Computed values

At the DFT (r2SCAN) level, Th2PaPt4 (I-42d) shows a spin polarization P of the electric current (P < 0 for minority spin) of 0.0 %, a ħω_p (minimum over directions) of 1.96 eV, a maximum plasma frequency over all directions of 2.36 eV, a ρλ of 24.4 10⁻¹⁶ Ω m², a best-axis resistivity scaling figure of merit ρ0 × λ of 19.0 10⁻¹⁶ Ω m² and a product of bulk resistivity and mean free path along the least favourable axis of 28.5 10⁻¹⁶ Ω m².
At the r²SCAN+rVV10 level, Sr2NiCu3Ga2 (R3m) shows a spin polarization P of the electric current (P < 0 for minority spin) of 0.0 %, a square root of the Fermi-surface average of v_F² of 6.98 10⁵ m/s, a ħω_p (minimum over directions) of 2.07 eV, a ρλ of 12.8 10⁻¹⁶ Ω m², a best-axis resistivity scaling figure of merit ρ0 × λ of 9.2 10⁻¹⁶ Ω m² and a product of bulk resistivity and mean free path along the least favourable axis of 53.8 10⁻¹⁶ Ω m².
At the DFT (r2SCAN) level, YAuGe (P63mc) shows a spin polarization P of the electric current (P < 0 for minority spin) of 0.0 %, a ħω_p (minimum over directions) of 0.80 eV, a maximum plasma frequency over all directions of 1.36 eV, a ρλ of 138.5 10⁻¹⁶ Ω m², a best-axis resistivity scaling figure of merit ρ0 × λ of 109.4 10⁻¹⁶ Ω m² and a product of bulk resistivity and mean free path along the least favourable axis of 295.2 10⁻¹⁶ Ω m².
According to DFT (r2SCAN), SrZnGe (P63/mmc) has a spin polarization P of the electric current (P < 0 for minority spin) of 0.0 %.
At the DFT (r2SCAN) level, TaNiP2 (Pnma) shows a spin polarization P of the electric current (P < 0 for minority spin) of 0.0 %, a ħω_p (minimum over directions) of 2.89 eV, a maximum plasma frequency over all directions of 3.13 eV, a ρλ of 19.8 10⁻¹⁶ Ω m², a best-axis resistivity scaling figure of merit ρ0 × λ of 17.6 10⁻¹⁶ Ω m² and a product of bulk resistivity and mean free path along the least favourable axis of 21.2 10⁻¹⁶ Ω m².
According to DFT (r2SCAN), Ta3B4 (Immm) has a spin polarization P of the electric current (P < 0 for minority spin) of 0.0 %, a ħω_p (minimum over directions) of 5.60 eV, a maximum plasma frequency over all directions of 6.60 eV, a mean resistivity scaling figure of merit ρ0λ of 10.8 10⁻¹⁶ Ω m², a best-axis resistivity scaling figure of merit ρ0 × λ of 8.9 10⁻¹⁶ Ω m² and a product of bulk resistivity and mean free path along the least favourable axis of 13.0 10⁻¹⁶ Ω m².
According to DFT (r2SCAN), Ir2FeAl (Fm-3m) has a spin polarization P of the electric current (P < 0 for minority spin) of 73 %, a ħω_p (minimum over directions) of 4.46 eV, a maximum plasma frequency over all directions of 4.46 eV, a ρλ of 17.3 10⁻¹⁶ Ω m², a best-axis resistivity scaling figure of merit ρ0 × λ of 17.3 10⁻¹⁶ Ω m² and a product of bulk resistivity and mean free path along the least favourable axis of 17.3 10⁻¹⁶ Ω m².
According to DFT (r2SCAN), CaPtSn (Pnma) has a spin polarization P of the electric current (P < 0 for minority spin) of 0.0 % and a maximum-to-minimum plasma frequency ratio of 1.41.
According to r²SCAN+rVV10, La3Ge2Br3 (C2/m) has a spin polarization P of the electric current (P < 0 for minority spin) of 0.0 %, a square root of the Fermi-surface average of v_F² of 3.52 10⁵ m/s, a ħω_p (minimum over directions) of 0.50 eV, a ρλ of 58.6 10⁻¹⁶ Ω m², a best-axis resistivity scaling figure of merit ρ0 × λ of 21.8 10⁻¹⁶ Ω m² and a product of bulk resistivity and mean free path along the least favourable axis of 603.0 10⁻¹⁶ Ω m².
According to DFT (r2SCAN), AuCd-type NbPt has a spin polarization P of the electric current (P < 0 for minority spin) of 0.0 %, a ħω_p (minimum over directions) of 3.82 eV, a maximum plasma frequency over all directions of 5.63 eV, a ρλ of 12.8 10⁻¹⁶ Ω m², a best-axis resistivity scaling figure of merit ρ0 × λ of 8.5 10⁻¹⁶ Ω m² and a product of bulk resistivity and mean free path along the least favourable axis of 17.5 10⁻¹⁶ Ω m².
According to r²SCAN+rVV10, Mg2Al2PbC2 (P-3m1) has a spin polarization P of the electric current (P < 0 for minority spin) of 0.0 %, a square root of the Fermi-surface average of v_F² of 12.41 10⁵ m/s, a ħω_p (minimum over directions) of 1.00 eV, a ρλ of 26.6 10⁻¹⁶ Ω m², a best-axis resistivity scaling figure of merit ρ0 × λ of 18.7 10⁻¹⁶ Ω m² and a product of bulk resistivity and mean free path along the least favourable axis of 168.0 10⁻¹⁶ Ω m².
According to DFT (r2SCAN), Ta2BC (Cmcm) has a spin polarization P of the electric current (P < 0 for minority spin) of 0.0 %, a ħω_p (minimum over directions) of 4.94 eV, a maximum plasma frequency over all directions of 5.30 eV, a ρλ of 12.6 10⁻¹⁶ Ω m², a best-axis resistivity scaling figure of merit ρ0 × λ of 12.3 10⁻¹⁶ Ω m² and a product of bulk resistivity and mean free path along the least favourable axis of 13.0 10⁻¹⁶ Ω m².